Computed values

crystal & space group & system & functional & remark & result \\
\hline
cubic IrLiSnTi & F$\bar{4}$3m & - & r2SCANh & - & median photon energy of the optical transitions 4.215 eV \\
Mg2Ga & P63/mmc & (10-10) surface, 10.8 Å film & v2-sregTM & - & E$_{vac}$ − E$_{F}$ 3.9 eV \\
MgSc14Hf & P4/mmm & neutral Sc vacancy (site 3 of 5), 32-atom cell & r²SCAN & - & N(E) within ~0.4 eV of E$_{F}$ 1.623 states/eV per atom \\
Pt3Pd2Zn4 & P-3m1 & neutral Pd vacancy, 36-atom cell, from the pure elements & HSE & doubtful: it includes the strain energy of another functional's geometry & defect formation energy 1.4 eV \\
orthorhombic As$_{2}$S$_{2}$Ti$_{7}$ & Imm2 & selenium dopant on a sulfur site, 1-in-6 replacement & r2SCAN+rVV10 & - & N(E) within ~0.4 eV of E$_{F}$ 0.615 states/eV per atom \\
hexagonal IrMn$_{2}$N & P$\bar{6}$m2 & (11$\bar{2}$0) surface plane, 4.0 Å thick layer & HSEsol & - & magnetization M 2.1 Bohr magnetons per atom \\
trigonal InSb$_{2}$Zn$_{2}$ & P$\bar{3}$m1 & - & r²SCAN & - & mean atomic volume 25 Å³/atom \\
monoclinic RuTaTi$_{4}$ & C2/m & - & DFT-LDA & - & N(E) within ~0.2 eV of E$_{F}$ 1.225 states/eV per atom \\